DFT results

| Compound | Symmetry | Method | Reflectance at a wavelength of 450 nm [%] | Reflectance at a wavelength of 550 nm [%] | Reflectance at a wavelength of 633 nm [%] | Reflectance at a wavelength of 650 nm [%] |
|---|---|---|---|---|---|---|
| ScFe6Ga6 | Immm | DFT (r2SCAN) | 48 | 54 | 56 | 56 |